{"formula": "BaSrSiO₄", "sg": "#62", "xc": "r²SCAN", "formation energy per atom [eV per atom]": -3.29}
{"formula": "Ga₂Al₄O₉", "sg": "#165", "xc": "r²SCAN", "ρ [g/cc]": 4.88, "energy relative to competing phases [meV atom⁻¹]": 14, "E_coh [eV per atom]": 5.91}
{"formula": "Ba2Gd5Sb3Te4", "sg": "P3m1", "case": "(01-14) surface", "xc": "r²SCAN", "specific surface energy [J m⁻²]": 0.47}
{"formula": "CsHf6Zr3N12", "sg": "P31m", "xc": "GGA-PBEsol", "net magnetic moment μ [Bohr magnetons per atom]": 0.00}
{"formula": "La₅Sn₃C", "sg": "#193", "xc": "r²SCAN", "ρ [g/cc]": 6.41, "energy relative to competing phases [meV atom⁻¹]": 47, "E_coh [eV per atom]": 4.87, "DOS at E_F [per eV per atom]": 0.74}
{"formula": "Na2ZnNiO4", "sg": "C2/c", "xc": "r²SCAN", "net magnetic moment μ [Bohr magnetons per atom]": 0.00}
{"formula": "PbNi₃₇O₃₈", "sg": "#148", "xc": "r²SCAN+U", "modulus of rigidity [GPa]": 102, "Young's modulus [GPa]": 263}
{"formula": "HgAl₂SiAs₄", "sg": "#24", "xc": "r²SCAN+rVV10", "incompressibility [GPa]": 74}